Calculated properties

## S4 V1 W1 in P$\bar{3}$m1, point defect $\mathrm{Cr_{V}}$, 1 in 6
MS-PBEl results
remark: doubtful: it includes the strain energy of another functional's geometry
substitution energy: 1.11 eV

## Mo1 S2 Se2 Ta1, point defect $\mathrm{P_{S}}$ (next to 2 Mo and 1 Ta) in a sheet, 1 in 12
HSE06 hybrid DFT results
substitution energy: 1.61 eV

## Cl2 I2 K2 Mg1 in I4/mmm, point defect $\mathrm{v_{Mg}}^{×}$, 35-atom cell
r2SCAN+D4 results
net spin moment of the cell: 1.99 μB
largest spin moment on one atom: 0.450 μB

## Ca2 Cu1 La1 in P4mm
PET-MAD-S 1.6 (machine-learned potential) results
bulk modulus: 27 GPa

## As2 In4 P1 Sb1 in I$\bar{4}$, point defect $\mathrm{As_{Sb}}^{×}$, 32-atom cell
SCAN+rVV10 results
calculated gap between filled and empty levels: 0.000 eV

## Cu1 Ga1 La1 Ni1 in R3m
HSE06 hybrid DFT results
density of states within about 0.4 eV of the Fermi level: 0.542 states/eV per atom

## CuAl2O4 in I41/amd, Na substituting for Al, 1 in 8
LDA+U results
density of states within about 0.4 eV of the Fermi level: 0.390 states/eV per atom
spin polarisation near the Fermi level: -30.23 %
net spin moment of the cell: 5.854 μB
largest spin moment on one atom: 0.757 μB

## O1-NiO2 in P-3m1, Te substituting for Ni, 1 in 9
PBEsol+DMFT results
largest lasting moment of a d shell in the paramagnet: 0.299 μB
largest instantaneous moment of a d shell: 1.240 μB

## P3 Pd4 Sr2 in I$\bar{4}$m2
r2SCAN meta-GGA results
lattice constant a: 4.218 Å
lattice constant c: 19.27 Å

## Al2 Fe1 in Fddd, point defect $\mathrm{v_{Al}}^{×}$, 48-atom cell, Fe-rich
DFT (PBEsol) results
formation energy: 2.24 eV

## Fr2 H6 Pd1(110) surface in Fm$\bar{3}$m, 6.4 Å film
HSE06 hybrid DFT results
surface energy: 0.13 J/m²

## Ba3Zn2Ge4, (110) film, about 8 Å thick (on the ordered crystal's own axes), with Hg for the outermost Zn
HSE12s results
work function: 3.01 eV